DFT results

| formula | symmetry | case | functional | remark | result |
|---|---|---|---|---|---|
| YAl3N4 | Cm, #8 | rhenium dopant on an yttrium site, chemically ordered alloy | DD-RSH-CAM | - | nearest-neighbour distance dNN of Re (neighbour: N), charge +1 1.89 Å; Re off-site displacement, q = +1 0.23 Å; nearest-neighbour distance dNN of Re (neighbour: N), charge 0 1.95 Å; Re off-site displacement, q = 0 0.21 Å; nearest-neighbour distance dNN of Re (neighbour: N), charge -2 1.93 Å; Re off-site displacement, q = -2 0.51 Å |
| BN | F-43m, #216 | rhenium dopant on a boron site | r2SCAN | this charge state isn't settled | nearest-neighbour distance dNN of Re (neighbour: N), charge +2 1.83 Å; Re off-site displacement, q = +2 0.03 Å; nearest-neighbour distance dNN of Re (neighbour: N), charge +1 1.85 Å; Re off-site displacement, q = +1 0.02 Å; nearest-neighbour distance dNN of Re (neighbour: N), charge 0 1.87 Å; Re off-site displacement, q = 0 0.01 Å |